First-principles data

r2SCAN+rVV10 run on SrSn(010)/BaMgF4(010) interface finished: shortest distance across the interface = 2.51 angstrom, interface dipole barrier = 0.425 eV
r2SCAN+rVV10 run on TaIr3(110)/Bi2Te3(0001) interface finished: shortest distance across the interface = 2.66 angstrom, interface dipole barrier = -0.0689 eV